Calculated properties

Task: estimate the RPBE on rescaled r²SCAN geometries result for Cl_i migration in NbAl3 [I4/mmm] (remark: not checked against measurements).
Answer: classical (001) in-plane migration barrier (no ZPE) 0.69 eV and Em in the (001) plane (incl. r2SCAN ZPE) 0.68 eV

Q: What does r2SCAN give for B_i migration in NbSi2 [P6_222] (remark: not checked against measurements; by separate channels that join only at a higher energy)?
A: The classical (001) in-plane migration barrier (no ZPE) is 2.24 eV and the Em in the (001) plane (incl. ZPE) is 2.20 eV.

Q: What does RPBE on rescaled r²SCAN geometries give for F_i migration in TiB2 [P6/mmm] (remark: not checked against measurements)?
A: The classical (001) in-plane migration barrier (no ZPE) is 1.11 eV and the Em in the (001) plane (incl. r2SCAN ZPE) is 1.07 eV.

Task: estimate the RPBE on rescaled r²SCAN geometries result for P migration by the interstitial mechanism in Ta2N [P-31m] (at rest P takes a site of N and pushes that atom out) (remark: not checked against measurements; the lowest interstitial has a host atom off its site, which may take a high barrier to reach; in the undisturbed crystal it would dissolve less, bind to vacancies more strongly and perhaps move faster; reaching this path from the most stable site may cost more).
Answer: classical (001) in-plane migration barrier (no ZPE) 2.50 eV and Em in the (001) plane (incl. r2SCAN ZPE) 2.46 eV

Task: estimate the PBEsol on rescaled r²SCAN geometries result for F_i migration in HfB2 [P6/mmm] (remark: not checked against measurements).
Answer: classical (001) in-plane migration barrier (no ZPE) 1.38 eV and Em in the (001) plane (incl. r2SCAN ZPE) 1.34 eV

Q: What does r²SCAN+rVV10 on rescaled r²SCAN geometries give for O migration by the interstitial mechanism in V2N [P-31m] (remark: not checked against measurements)?
A: The classical (001) in-plane migration barrier (no ZPE) is 1.58 eV and the Em in the (001) plane (incl. r2SCAN ZPE) is 1.55 eV.